DFT results

Calculations on B guest atoms at the symmetric (11-23)[1-100] tilt boundary of hcp Ru (interstitial, 3.63 solute atoms per nm²) with r2SCAN + Landauer transport (remark: this method missed its lab check on pure metals' clean boundaries; may not be converged) yield a solute-induced increase in specific grain boundary resistance of 0.033 fΩ m², a RA product of 0.682 fΩ m², a mean probability of electron backscattering at the interface of 54.3 % and a Landauer conductance divided by cross-sectional area of 0.7963 ×10¹⁵ S/m². Calculations on P at the Σ5 symmetric tilt GB in bcc Mo with boundary plane (210) and tilt axis [001] (substituting for Mo, 1.13 solute atoms per nm²) with LAK + Landauer transport (remark: the same calculation in r2SCAN missed its lab check on pure metals' clean boundaries; may not be converged) yield a solute-induced increase in specific grain boundary resistance of 0.030 fΩ m², a RA product of 1.02 fΩ m², a mean probability of electron backscattering at the interface of 54.4 % and a Landauer conductance divided by cross-sectional area of 0.5324 ×10¹⁵ S/m². Calculations on H at the Σ3(111)[1-10] symmetric tilt CTB of fcc Cu (interstitial, 1.51 solute atoms per nm²) with r2SCAN + Landauer transport (remark: this method missed its lab check on pure metals' clean boundaries; the solute hardly binds there; the solute's site lies off the boundary plane; may not be converged) yield a solute-induced increase in specific grain boundary resistance of 0.0279 fΩ m², a RA product of 0.0530 fΩ m², a mean probability of electron backscattering at the interface of 5.58 % and a Landauer conductance divided by cross-sectional area of 1.053 ×10¹⁵ S/m².